Computed values

Formula & Space group & System & Method & Remark & Result \\
\hline
initially pristine wurtzite-phase ZnO (10-10), with 4.5 O per nm² replaced by S & - & reaction O(surface) + H2S(g) → S(surface) + H2O(g), 1.34 nm² cell & r²SCAN+rVV10 & not checked against measurements & mean energy of reaction for building up this coverage from zero -1.05 eV; mean differential reaction energy over the coverage step from 3.0 per nm² to this coverage -0.73 eV \\
ruthenium–thallium neutral-atom pair in isolation & - & lowest electronic state found & scalar-relativistic r²SCAN & - & highest occupied molecular orbital (HOMO) energy at r = 0.4 Å -3.95 eV; highest occupied molecular orbital (HOMO) energy at r = 0.45 Å -3.95 eV; highest occupied molecular orbital (HOMO) energy at r = 0.5 Å -4.87 eV; highest occupied molecular orbital (HOMO) energy at r = 0.6 Å -5.15 eV; highest occupied molecular orbital (HOMO) energy at r = 0.7 Å -5.26 eV; highest occupied molecular orbital (HOMO) energy at r = 0.8 Å -5.36 eV \\
LaPt & Cmcm, #63 & r2SCAN structure, axes a < c < b & PBEsol + Boltzmann transport with a constant mean free path & the same calculation in r2SCAN missed its lab check & ordinary Hall coefficient R0 at 295 K in a weak field parallel to a (negative for electron-like carriers) -1.44 ×10⁻¹⁰ m³/C; ordinary RH (B ∥ b, B → 0, 295 K) -0.360 ×10⁻¹⁰ m³/C; ordinary weak-field Hall coefficient at 295 K with the field along the c axis (negative for electron-like carriers) -0.474 ×10⁻¹⁰ m³/C; low-field ordinary Hall constant at 295 K, averaged over field directions (positive if hole-like) -0.759 ×10⁻¹⁰ m³/C \\
gaseous HfH⁺ & - & singlet, cation of: hafnium monohydride & ωB97X-D3(BJ) & - & Hf-H internuclear distance 1.771 Å \\
gaseous (bis(trimethylsilyl)amido)diethylindium (InEt2(hmds)) & - & C atom (bonded to 3 H and Si; C-Si 1.88 Å; one of 4 alike), isolated molecule & HSE06 ΔSCF on r²SCAN+rVV10 geometries & its lab check passed, but lacked some of these elements & C 1s binding energy (referenced to the vacuum level, calibrated to one measured line) 289.28 eV; C 1s core-level shift with respect to C bound to 4 H atoms in gaseous CH4 -1.56 eV \\
Si2ON2 & Cmc21 & interstitial Cu & G0W0 from r²SCAN + r²SCAN relaxation energies & a lower state may be missing; less sure for a partly filled d or f shell; the carriers may be the host's own; an unsure finite-size correction; a charge may not be stable; the host's gap may be too narrow; not converged with the cell's size; not checked against measurements & (+2/+1) CTL above the VBM 0.45 eV \\
gaseous Ga(O2CH)3 & - & name: tris(formato)gallium & ωB97M-V//ωB97X-D3(BJ) & - & energy of the rearranged cation relative to the cation at the neutral geometry -1.28 eV \\
Ru (0001), bare & - & reaction Hf(NEtMe)4 → C12H31HfN4* + H* (by C-H scission; Hf(NEtMe)4 = tetrakis(ethylmethylamido)hafnium) at a full inhibitor layer of trimethoxy(propyl)silane (bound by Si(nPr)(OMe)3 → SiC6H15O3* + ½ H2; 1.9 per nm²), 1.57 nm² cell, gas at 10 Pa & transition-state theory on optB88-vdW//r²SCAN+rVV10 & not checked against measurements; an unconfirmed saddle; the inhibitors move aside, over an unknown barrier; with estimated vibrations & kB T² d ln k/dT for the reaction from the adsorbed state at 250 °C 1.15 eV; log10(k/s⁻¹) from the adsorbed state at 250 °C -1.3; log10 of the back-reaction rate constant in s⁻¹ at 250 °C 6.6; log10 of the reactive sticking probability at 250 °C -11.8 \\
gaseous AlH3(SMe2)⁻ & - & doublet, in loosely held pieces, anion of: (dimethyl sulfide)trihydridoaluminium & ωB97X-D3(BJ) & - & Hirshfeld charge on Al 0.15 e; Hirshfeld spin on Al 0.00 \\
Zr interstitial inside the layer of free-standing monolayer 1T-ZrS2 & - & - & dielectric-dependent range-separated hybrid r²SCAN & the same atoms are lower as another defect; such values missed their lab check & (+1/0) CTL above the VBM 2.13 eV; donor ionization energy (+1/0) 0.72 eV; vacuum-aligned ε(+1/0) -5.37 eV \\
amorphous oxide with a metal composition of In:Ga:Zn = 2:2:1 & - & Zn atom (bonded to 5 O at 1.89 to 2.29 Å), defect-free, quenched sample 4 & HSE06 on r²SCAN geometries & such values missed their lab check; a learned potential made the glass; the sign means little, as η is near 1 & ⁶⁷Zn NMR quadrupolar coupling parameter C_Q 24.1 MHz \\
tantalum carbide (TaC) & Fm-3m, #225 & diffusion of interstitial O, at the highest saddle for diffusion in three dimensions, O next to 1 C and 3 Ta & DFT (r2SCAN) & - & partial charge on oxygen from Bader analysis -1.13 e; QTAIM atomic basin volume of O 7.2 Å^3 \\
amorphous form of In2O3 & - & O atom (neighbours In at 2.07 Å (which has 5 O), In at 2.17 Å (6 O), In at 2.24 Å (6 O); 2.66 Å from the defect) at an O vacancy (charge +2; the missing O was bonded to 4 In; nearest metals In at 2.1 Å, In at 2.2 Å, In at 2.3 Å, In at 2.7 Å and In at 3.5 Å) & r²SCAN with half a core hole & such values missed their lab check; a learned potential made the glass; the structure isn't a minimum in HSE06; includes a lasting rearrangement of the glass & oxygen K-edge absorption threshold shift ΔE relative to the same atom in the absence of the defect -0.68 eV; O K-edge XANES centroid shift (same atom, with defect minus without) -0.31 eV \\
the gas-phase ion-pair formation e⁻ + ScCl2(OMe) → ScCl(OMe)⁺ + Cl⁻ + e⁻ & - & - & CCSD(T)//ωB97X-D3(BJ) & not checked against measurements & thermochemical threshold Eth(0 K) 8.16 eV \\
I/Cu(111) with 13.7 I atoms nm⁻² adsorbed on the originally clean surface & - & 0.66 nm² cell & r²SCAN+rVV10 & a rebuilt layer, which a real surface needn't reach; r2SCAN+rVV10's magnetism here may be an artefact & Q_Bader (mean) of added I bound to 2 Cu -0.32 e; average I–Cu distance for added I with 2 bonded Cu neighbours 2.525 Å \\
a free-standing (110) film of 3 cation layers cut from zinc blende (F-43m) AlN & - & indexed on a 4.4 × 4.4 × 4.4 Å cell, bare & r²SCAN+rVV10 & not checked against measurements; the k-mesh can miss a band edge & E_vac − E_VBM averaged over both surfaces 5.33 eV; mean of the top- and bottom-surface EAs 3.31 eV; calculated bandgap energy (counting any surface states) 2.0 eV \\
an isolated pair of neutral Al and Sc atoms & - & lowest electronic state found, head-on collision, by centre-of-mass energy & scalar-relativistic ωB97M-V & not checked against measurements & classical turning point at 1000 eV 0.4266 Å; classical turning point at 3000 eV 0.2689 Å \\
aluminum–tin neutral-atom pair in isolation & - & lowest electronic state found, head-on collision, by centre-of-mass energy & scalar-relativistic Hartree-Fock & not checked against measurements; the basis may hold a barely bound electron too tightly & classical turning point at 3000 eV 0.3629 Å \\
O-loss channel forming WCl4(OH2)⁻ in DEA to gaseous WOCl4(OH2) & - & - & PBE0-D3(BJ)//ωB97X-D3(BJ) & not checked against measurements & thermochemical threshold Eth(0 K) 3.72 eV \\
Br⁺ elimination from SbClBr⁺ in vacuum to yield SbCl & - & - & ωB97M-V//ωB97X-D3(BJ) & not checked against measurements & dissociation energy at 0 K 6.09 eV \\
chlorine impurity at the Σ5 (310)[001] symmetric tilt boundary in fcc iridium & - & 1.07 solute atoms per nm² & DFT (PBEsol) & the same calculation in r2SCAN missed its lab check & solute segregation energy from its most stable site in bulk Ir to the most favourable segregation site (negative for exothermic segregation) -2.13 eV \\
ordered Sc0.125Al0.875N & Cm, #8 & Sb-for-Sc substitution, an ordered alloy & r²SCAN with HSE06 band edges & a charge may not be stable; the host's gap may be too narrow & (+2/+1) CTL above the VBM 3.42 eV; (+2/+1) CTL below the CBM 1.92 eV; (+1/0) CTL above the VBM 3.56 eV; donor ionization energy (+1/0) 1.78 eV; (−1/−2) CTL above the VBM 5.16 eV; (−1/−2) CTL below the CBM 0.18 eV \\
amorphous Ga2O3 & - & Ga atom (with a share of the trapped electrons; neighbours O at 1.90, 1.94, 2.07 and 2.34 Å; nearest metal Ga at 2.46 Å; 1.66 Å from the defect) at an O vacancy (charge 0; the missing O was bonded to 3 Ga; nearest metals Ga at 1.1 Å, Ga at 1.7 Å, Ga at 2.6 Å, Ga at 3.1 Å and Ga at 3.5 Å) & HSE06 ΔSCF on r²SCAN geometries & not checked against measurements; a learned potential made the glass & Ga 2p core-level binding energy shift relative to the Ga average in the defect-free film -0.01 eV \\
tetragonal (P42/nmc) Hf0.5Zr0.5O2 with Si on 3.12% of the cation sites & - & stress-free, one quasi-random Zr16Hf15SiO64 cell & HSE06 on r²SCAN+rVV10 geometries & not checked against measurements & calculated bandgap energy (counting any defect levels) 5.9 eV \\
solid Co(C12H20P)(acac) (C12H20P has SMILES CC(C)(C)c1ccc(C(C)(C)C)[p-]1) & - & molecular crystal, space group P-1, 2 formula units per primitive cell & rev-vdW-DF2 & - & mean Co–O bond distance 1.861 Å; mean Co–P bond distance 2.338 Å; mean Co–C bond distance 2.084 Å; minimum intermolecular O–H distance 2.42 Å; minimum intermolecular C–H distance 2.78 Å; smallest intermolecular H–H separation 2.22 Å \\
Cl-terminated m-HfO2(-111) (9.2 Cl nm⁻²) & - & reaction Hf* + Cl* + Hdmae(g) → Hf(dmae)* + HCl(g) (dmae = 2-dimethylaminoethoxide) at a top Hf atom (originally bonded to 4 O and 3 Cl), 1.31 nm² cell & ωB97M-V//r²SCAN+rVV10 & not checked against measurements; includes the strain of a crowded layer; may include a rearrangement of the surface & reaction energy of the ligand's uptake -1.15 eV \\
surface reaction MoO(NH3)Cl2(ads) → MoOCl2(ads) + NH3(ads) on Mo/N-terminated β-Mo2N(001) & - & - & optB88-vdW//rev-vdW-DF2 & this method puts whole depositions too far uphill; the program warned about an electronic state & ΔE_rxn (species adsorbed separately) -0.03 eV \\
a 3-atom Co cluster on TiN(111), with a full layer of NH in the places of the next N & - & lowest form found, unreacted with the surface & r²SCAN+rVV10 & this method missed its lab check; rests on an intact structure that is metastable against reacting with the surface; an idealized termination & adatom detachment energy (one atom, final state an isolated adatom) 0.88 eV \\
anatase titanium dioxide & I4_1/amd, #141 & Bi-for-Ti substitution & r²SCAN with HSE06 band edges & this method missed its lab check & highest stable charge state 1 e; lower end of the stable charge-state range -1 e \\
single Pb adatom on a free-standing pristine 1T-SnS2 monolayer & - & - & r²SCAN+rVV10 & this method missed its lab check; may not be converged & adsorption energy at the most stable site, relative to the isolated atom (positive = bound) 2.23 eV; energy of the Pb atom at its global minimum site, bulk Pb as reference 0.87 eV \\
the gas-phase dissociation HfCl(OH)2 → HfCl(OH) + OH & - & - & ωB97M-V//ωB97X-D3(BJ) & not checked against measurements; the spin-orbit correction may lower a closed shell slightly too much & D_0 5.44 eV \\
BF3 adsorbed on freestanding monolayer h-BN & - & coverage 0.74 per nm², intact & r²SCAN+rVV10 & - & surface distortion energy 0.01 eV; distortion energy of the adsorbate, E_dist,ads 0.01 eV; adsorbate-surface interaction energy E_int at the adsorbed geometry -0.30 eV; adsorption energy contribution from nonlocal vdW correlation -0.14 eV; adsorption ΔZPE 0.01 eV; highest-frequency harmonic mode of the adsorbate 1442 cm-1 \\